Compound; Case; Functional; Remark; Segregation energy from substitutional solution in the TaN bulk (negative when the solute is bound) [eV]
O substituting for N at the Σ7 (21-30) twin boundary in WC-type TaN; substituting on the most open N site, one solute atom per 0.90 nm²; r2SCAN; not checked against measurements; -1.32